formula	symmetry	case	theory	result	expt.
V6CrGe	#200	ε_[001] = +2.4%, uniaxial	SCAN	atomic volume 13.0 Å³/atom	-
Cd4MgHgSe4Te2	#25	under 1.5 GPa	optB88-vdW	calculated E_g (direct) 0.280 eV	-
Ga2AlAs2P	P3m1	-	PBEsol	atomic volume 21.9 Å³/atom	-
Mg3PN3	#194	under 4.5 GPa	HSE06	atomic volume 12.4 Å³/atom	-
rhombohedral bismuth telluride	#166	ε_[0001] = +2.4%, uniaxial	HLE17	calculated E_g 0.97 eV	unstrained Bi2Te3 (R-3m): band gap = 0.13 eV (298 K)
In2ZnSiO4	C2/m	+4.5% biaxial strain in the (001) plane, other dimensions held	PBEsol	calculated E_g 0.00 eV	-
Hf4C3O	#166	-	BEEF-vdW	density of states N(E) averaged over approximately E_F ± 0.2 eV 0.287 states/eV per atom	-
HfNb3O8	#166	-	PBEsol+DMFT	largest long-lived d-shell local moment in the paramagnetic state 0.799 μ_B; maximum short-time (τ = 0) d-shell moment 1.513 μ_B; quasiparticle mass enhancement 2.510	-
BaIrPb	#129	-	PET-MAD-S 1.6 (machine-learned potential)	formation energy -0.31 eV/atom	-
FeIr2Zn	#166	noncollinear tetrahedral spin configuration	PBEsol	magnetic moment 0.00 Bohr magnetons per atom	-
TlNiAlF6	#149	+1.2% (0001) biaxial strain	mBJ	maximum atom-resolved spin moment 1.873 μ_B	-
Cd5HgSTe5	#25	-	Stillinger-Weber (force field)	isotropic shear modulus μ (Hill approximation) 20.83 GPa; Young's modulus E in the Hill approximation 54.17 GPa; Voigt-Reuss-Hill Poisson ratio ν_VRH 0.300; longitudinal sound velocity v_l (polycrystalline) 3.447 km s⁻¹; transverse sound velocity v_t of the polycrystalline aggregate 1.842 km s⁻¹; elastic-constant Debye temperature T_D 192.4 K	-
ScIn2SiS2	#15	under 1 GPa	r2SCAN	lattice parameter a 6.689 Å; unit-cell parameter b 12.79 Å; cell length c 6.502 Å; ρ 4.690 g/cm^3; mean nearest-neighbor separation 2.650 Å	-
RbCuMnTe2	#119	+2.4% axial strain along [001] at fixed cross-section	HSE12s	maximum atom-resolved spin moment 4.544 μ_B	-
Sr2Hg2InGa5	#5	-	r2SCAN+SOC	atomic volume 23.1 Å³/atom	-
boron suboxide	#166	-	r2SCAN	formation energy -0.75 eV/atom	-